Simulation summary

At the DFT-r2SCAN level, orthorhombic Ba8Ga2In in Imm2 shows a magnetic moment of 0.11 μB per atom.
At the r2SCAN+U level, rhombohedral CdCrF6 in R-3 shows a magnetic moment of 0.25 μB per atom.
At the DFT-r2SCAN level, orthorhombic F5KRh in Imma shows a magnetic moment of 0.00 μB per atom.
At the r2SCAN+rVV10 level, tetragonal CCrSr in P4/nmm shows a magnetic moment of 0.00 μB per atom.
According to DFT-r2SCAN, monoclinic F5PdPt in C2/c has a magnetic moment of 0.00 μB per atom.
According to r2SCAN+U, FeP4O11 in P-1 has a magnetic moment of 0.00 μB per atom.
At the DFT-r2SCAN level, CrCo2Zn2 in I4/mmm shows a magnetic moment of 0.00 μB per atom.
At the r2SCAN+U level, trigonal AgCaCl6Mn in P-31c shows a magnetic moment of 0.44 μB per atom.
According to r2SCAN+U, orthorhombic CrTaO4 (chromium tantalate) in Pbcn has a magnetic moment of 0.00 μB per atom.
According to DFT-r2SCAN, tetragonal Ba4O10Pu3 in I4/mmm has a magnetic moment of 0.00 μB per atom.
At the r2SCAN+rVV10 level, NaPuI4 in C2/m shows a magnetic moment of 0.00 μB per atom.
According to r2SCAN+U, monoclinic MgNi2O4 in Cm has a magnetic moment of 0.19 μB per atom.
According to r2SCAN+rVV10, cubic Br8EuK6 in Fm-3m has a magnetic moment of 0.47 μB per atom.
At the DFT-r2SCAN level, monoclinic Ba3Ce2N6U in C2/m shows a magnetic moment of 0.11 μB per atom.
At the DFT-r2SCAN level, orthorhombic GaMn2Pd5 in Pbam shows a magnetic moment of 1.17 μB per atom.
At the r2SCAN+U level, monoclinic BaGa2I8U in P2/m shows a magnetic moment of 0.00 μB per atom.